Computed values

formula, symmetry, case, method, remark, result
monoclinic C8NbTa5V2, "P2/m, no. 10", +0.5% uniaxial strain along [100], PET-MAD-S 1.6 (machine-learned potential), -, total energy per atom referenced to zero strain 0.278 meV atom⁻¹; tension-positive uniaxial stress 1.682 GPa
orthorhombic FeNiPdPt, "Pmmm, no. 47", -1.2% biaxial strain in the (100) plane, PET-OMat-S (machine-learned potential), -, total energy per atom referenced to zero strain 2.659 meV atom⁻¹; mean in-plane stress σ∥ (positive = tensile) -2.592 GPa
trigonal C2SiTi, "P3m1, no. 156", -1% biaxial strain in the (0001) plane, DFT (r2SCAN), -, total energy per atom referenced to zero strain 2.845 meV atom⁻¹; mean in-plane stress σ∥ (positive = tensile) -3.531 GPa
SrMg2Bi2, P-3m1, +2.4% uniaxial strain along [11-20], DFT-LDA, -, total energy per atom referenced to zero strain 3.344 meV atom⁻¹; tension-positive uniaxial stress 1.463 GPa
kesterite Cu2MgS4Sn, -, +3% biaxial strain in the (001) plane, DFT (PBE), -, total energy per atom referenced to zero strain 7.390 meV atom⁻¹; mean in-plane stress σ∥ (positive = tensile) 1.871 GPa
Cd2OS, P3m1, +3.6% biaxial strain in the (0001) plane, PET-OMat-S+D3(BJ) (machine-learned potential), -, total energy per atom referenced to zero strain 14.46 meV atom⁻¹; mean in-plane stress σ∥ (positive = tensile) 2.978 GPa
orthorhombic CoFeNi, "Imm2, no. 44", -1% uniaxial strain along [010], PET-OMat-S (machine-learned potential), -, total energy per atom referenced to zero strain 0.353 meV atom⁻¹; tension-positive uniaxial stress -1.012 GPa
cubic ordered Ge0.5Sn2.5N4, "F-43m, no. 216", +3% uniaxial strain along [001], DFT (r2SCAN), -, total energy per atom referenced to zero strain 7.444 meV atom⁻¹; tension-positive uniaxial stress 6.512 GPa
AgCuNiSn, F-43m, +1.5% biaxial strain in the (001) plane, PET-MAD-S 1.6 (machine-learned potential), -, total energy per atom referenced to zero strain 0.748 meV atom⁻¹; mean in-plane stress σ∥ (positive = tensile) 0.617 GPa
orthorhombic ordered Sn0.5Ge0.25Si0.25, "Pmm2, no. 25", -0.75% uniaxial strain along [100], SevenNet-0 (machine-learned potential), doubtful: it relaxed to a cell whose proportions differ from the given one's by over 8%, total energy per atom referenced to zero strain 0.103 meV atom⁻¹; tension-positive uniaxial stress -0.157 GPa
trigonal Al3Ga3N5P, "P3m1, no. 156", +1% uniaxial strain along [1-100], PET-MAD-S 1.6 (machine-learned potential), -, total energy per atom referenced to zero strain 0.832 meV atom⁻¹; tension-positive uniaxial stress 2.197 GPa
orthorhombic B2Mg3O6, "Pnnm, no. 58", +1.5% biaxial strain in the (010) plane, DFT (PBEsol), -, total energy per atom referenced to zero strain 3.678 meV atom⁻¹; mean in-plane stress σ∥ (positive = tensile) 4.540 GPa
tetragonal Si2SrY2, "P4mm, no. 99", +1% uniaxial strain along [001], SevenNet-0 (machine-learned potential), doubtful: it relaxed to a cell whose proportions differ from the given one's by over 8%, total energy per atom referenced to zero strain 0.377 meV atom⁻¹; tension-positive uniaxial stress 0.338 GPa
tetragonal ordered Mg0.25Zn0.75O, "I-42m, no. 121", "+1.5% biaxial strain in the (100) plane, other dimensions held", rigid-ion Morse (force field), -, total energy per atom referenced to zero strain 4.695 meV atom⁻¹; mean in-plane stress σ∥ (positive = tensile) 4.107 GPa
rhombohedral Se2Te5Zn7, "R3m, no. 160", -0.8% biaxial strain in the (0001) plane, Stillinger-Weber (force field), -, total energy per atom referenced to zero strain 1.371 meV atom⁻¹; mean in-plane stress σ∥ (positive = tensile) -1.065 GPa
rhombohedral AlFeLa2O6, "R-3, no. 148", +0.75% biaxial strain in the (0001) plane, CHGNet 0.3.0 (machine-learned potential), not the ground state, total energy per atom referenced to zero strain 1.106 meV atom⁻¹; mean in-plane stress σ∥ (positive = tensile) 1.944 GPa
hexagonal Al3C3Ti, "P6_3/mmc, no. 194", -2% biaxial strain in the (0001) plane, DFT (PBE), -, total energy per atom referenced to zero strain 13.20 meV atom⁻¹; mean in-plane stress σ∥ (positive = tensile) -9.866 GPa
hexagonal As2CCa2Sc2, "P-6m2, no. 187", "+3.6% uniaxial strain along [0001], other dimensions held", PET-MAD-S 1.6 (machine-learned potential), -, total energy per atom referenced to zero strain 11.07 meV atom⁻¹; tension-positive uniaxial stress 3.934 GPa
hexagonal CFKO3Sr, "P-6m2, no. 187", +4.5% uniaxial strain along [0001], CHGNet 0.3.0 (machine-learned potential), -, total energy per atom referenced to zero strain 6.901 meV atom⁻¹; tension-positive uniaxial stress 2.737 GPa
tetragonal ordered Si0.5Ge0.25Sn0.25, "P-4m2, no. 115", +0.5% biaxial strain in the (110) plane, DFT-LDA, -, total energy per atom referenced to zero strain 0.454 meV atom⁻¹; mean in-plane stress σ∥ (positive = tensile) 0.636 GPa
tetragonal Cu2Se2Tl, "I4/mmm, no. 139", -1.2% biaxial strain in the (100) plane, PET-MAD-S 1.6 (machine-learned potential), -, total energy per atom referenced to zero strain 1.311 meV atom⁻¹; mean in-plane stress σ∥ (positive = tensile) -0.833 GPa
tetragonal Ba2LiO4Sc, "P4/mmm, no. 123", +0.5% biaxial strain in the (001) plane, rigid-ion Morse (force field), -, total energy per atom referenced to zero strain 0.405 meV atom⁻¹; mean in-plane stress σ∥ (positive = tensile) 0.710 GPa
TaNbCo4, P-6m2, +1.6% biaxial strain in the (0001) plane, PET-OMat-S (machine-learned potential), -, total energy per atom referenced to zero strain 7.969 meV atom⁻¹; mean in-plane stress σ∥ (positive = tensile) 6.059 GPa
BiSbS3, -, "sheet, +0.75% uniaxial strain in its plane, at right angles to a shortest lattice vector", PET-OMat-S (machine-learned potential), -, total energy per atom referenced to zero strain 0.290 meV atom⁻¹; 2D uniaxial stress σ (positive in tension) 0.444 N/m
Zn2SSe, P3m1, -1% biaxial strain in the (0001) plane, Stillinger-Weber (force field), -, total energy per atom referenced to zero strain 1.869 meV atom⁻¹; mean in-plane stress σ∥ (positive = tensile) -1.427 GPa
orthorhombic La2NiO4, "Fmmm, no. 69", +4.5% shear strain between [001] and [110], MACE-MPA-0 (machine-learned potential), "doubtful: the cells may differ in a second way, such as a distortion that only some of them made, so their differences needn't come from the stated change", total energy per atom referenced to zero strain 0.830 meV atom⁻¹
tetragonal CuNaSe, "P4/nmm, no. 129", +2% uniaxial strain along [110], DFT-LDA, -, total energy per atom referenced to zero strain 0.787 meV atom⁻¹; tension-positive uniaxial stress 0.843 GPa
MgCdPb2O4, Pm, +5.4% shear strain between [001] and [010], MACE-MPA-0+D3(BJ) (machine-learned potential), -, total energy per atom referenced to zero strain 0.753 meV atom⁻¹; shear stress 0.258 GPa
dolomite (C2CaMgO6), -, -3.6% biaxial strain in the (0001) plane, r2SCAN+rVV10, -, total energy per atom referenced to zero strain 20.37 meV atom⁻¹; mean in-plane stress σ∥ (positive = tensile) -8.595 GPa
HfS2Se2Sn, -, "atomically thin sheet, +1% uniaxial strain in its plane, at right angles to a shortest lattice vector", DFT (PBE), -, total energy per atom referenced to zero strain 0.581 meV atom⁻¹; 2D uniaxial stress σ (positive in tension) 0.456 N/m
tetragonal ClCu, "I4_1/amd, no. 141", +1.6% uniaxial strain along [100], DFT (PBE), -, total energy per atom referenced to zero strain 0.263 meV atom⁻¹; tension-positive uniaxial stress 0.228 GPa
β-B2HfO5, -, +2.25% shear strain between [001] and [010], SevenNet-0 (machine-learned potential), -, total energy per atom referenced to zero strain 1.822 meV atom⁻¹; shear stress 3.001 GPa